First-principles data

When the (10-10) surface of MgIn2 (P-62m) (4.8 Å film) is calculated with PET-OMAD-S (machine-learned potential), the surface energy γ is 0.58 J m⁻².

We ran r2SCAN+rVV10 on the (010) orthorhombic Co3PdNi surface (Cmcm, orthorhombic) (11.2 Å thick film) (remark: doubtful: it includes the strain energy of another functional's geometry) and found that its surface energy γ is 2.11 J m⁻².

We ran DFT-PBEsol on the (10-10) surface of UCuGa (P63/mmc) (7.9 Å film) and found that its surface energy γ is 1.69 J m⁻².

We ran DFT (r2SCAN) on the (001) tetragonal TaAuAl surface (P4/nmm, tetragonal) (8.7 Å thick film) and found that its surface energy γ is 1.09 J m⁻².